Computed values

PbZnOF2 in No. 63 / r²SCAN+rVV10 / net magnetic moment μ: 0.0 μB/atom
PbBiO2I in Cmcm / optB86b-vdW / net magnetic moment μ: 0.0 μB/atom
SrAg2O4 in No. 88 / r2SCAN / net magnetic moment μ: 0.0 μB/atom
molybdenite (MoS2) in No. 194 / r²SCAN+D4 / net magnetic moment μ: 0.0 μB/atom
NaReO4 in No. 88 / r²SCAN+rVV10 / net magnetic moment μ: 0.0 μB/atom
DyRhPt6 in No. 225 / r2SCAN (remark: 4f moments left out) / net magnetic moment μ: 0.0 μB/atom
KSb(AsO4)2 in No. 148 / r2SCAN / net magnetic moment μ: 0.0 μB/atom
LiSrAlF6 in No. 216 / PBE / net magnetic moment μ: 0.0 μB/atom